We ran GGA-PBEsol on Zn2Cd2SSeTe2 (space group No. 5) (1/1 superlattice) and found that its mean electron effective mass is 0.08 m_e.
When Cs2AuCuTe2 (space group No. 12) is calculated with GGA-PBEsol, the mean electron effective mass is 0.29 m_e.
We ran r²SCAN on Eu2Li2Te2HF (space group No. 11) (2/2 superlattice) and found that its mean electron effective mass is 0.54 m_e.
We ran GGA-PBEsol on TiGeO4 (space group No. 4) (2/2 superlattice) (remark: doubtful) and found that its mean electron effective mass is 2.65 m_e.
When ScInNb2O8 (space group No. 3) (1/1 superlattice) is calculated with GGA-PBEsol, the mean electron effective mass is 1.02 m_e.
When Cd2MgSe2Te (space group No. 44) is calculated with GGA-PBEsol, the mean electron effective mass is 0.10 m_e.
We ran r²SCAN+D4 on Na2Cu2BrClI2 (space group No. 156) (2/2 superlattice) and found that its mean electron effective mass is 0.29 m_e.
When Ba2MoWO8 (space group No. 13) (2/2 superlattice) is calculated with GGA-PBEsol, the mean electron effective mass is 2.21 m_e.
We ran BEEF-vdW on NaRhSe2 (space group No. 166) and found that its mean electron effective mass is 0.28 m_e.
When NiPtO4 (space group No. 164) (3/3 superlattice) is calculated with EV93, the mean electron effective mass is 1.42 m_e.
We ran r²SCAN on MgSe (magnesium selenide) (space group No. 136) and found that its mean electron effective mass is 0.23 m_e.
When AgAuAl2S4 (space group No. 156) (3/3 superlattice) is calculated with HSE, the mean electron effective mass is 0.47 m_e.
We ran GGA-PBEsol on Cs2KCu3AsP (space group No. 160) (remark: doubtful) and found that its mean electron effective mass is 0.67 m_e.
We ran SG4 on K2AlInSb2 (space group No. 10) (2/2 superlattice) (remark: doubtful: the gap is so narrow that the bands may be inverted) and found that its mean electron effective mass is 0.16 m_e.
When B4 magnesium sulphide is calculated with r²SCAN, the mean electron effective mass is 0.28 m_e.
We ran LDA on SiGeS2Se2 (space group C2/m) (1 + 1 superlattice) and found that its mean electron effective mass is 0.79 m_e.
When HfFeIrAl (space group No. 216) is calculated with LAK (remark: doubtful), the mean electron effective mass is 0.63 m_e.
When LaBr2I (space group P21/m) is calculated with GGA-PBEsol (remark: doubtful), the mean electron effective mass is 2.98 m_e.
We ran r²SCAN+D3(BJ) on ScHBr2 (space group P63/mmc) and found that its mean electron effective mass is 1.65 m_e.
When NaScS2 (space group No. 156) is calculated with vdW-DF2, the mean electron effective mass is 1.02 m_e.
We ran GGA-PBEsol on BaSrC4 (space group No. 12) (2/2 superlattice) and found that its mean electron effective mass is 0.56 m_e.
When MgZnSbN3 (space group No. 8) (1/1 superlattice) is calculated with GGA-PBEsol, the mean electron effective mass is 0.11 m_e.
When Sr3MgSe2S2 (space group No. 99) (2/2 superlattice) is calculated with GGA-PBEsol, the mean electron effective mass is 0.39 m_e.
When LiScS2 (space group P3m1) is calculated with vdW-DF2, the mean electron effective mass is 0.87 m_e.
When MgPbP2 (space group I-42d) is calculated with rSCAN, the mean electron effective mass is 0.10 m_e.
When KInS2 (space group No. 5) is calculated with r²SCAN, the mean electron effective mass is 0.38 m_e.
When Na2SrCaSb2 (space group No. 115) (4/4 superlattice) is calculated with r²SCAN (remark: doubtful), the mean electron effective mass is 0.63 m_e.
We ran HSE on In2BrCl (space group P4/mmm) (1 + 1 superlattice) and found that its mean electron effective mass is 0.34 m_e.
When Fe4Ti2SiGe (space group P4/mmm) (1 + 1 superlattice) is calculated with SCAN+rVV10 (remark: doubtful), the mean electron effective mass is 1.42 m_e.
When RbBaP (space group F-43m) is calculated with TASK, the mean electron effective mass is 1.09 m_e.
We ran r²SCAN on NaAgCu2Zr2S6 (space group No. 38) (1/1 superlattice) (remark: doubtful) and found that its mean electron effective mass is 0.68 m_e.
When CsRbAgCuTe2 (space group No. 187) (2/2 superlattice) is calculated with TASK, the mean electron effective mass is 0.16 m_e.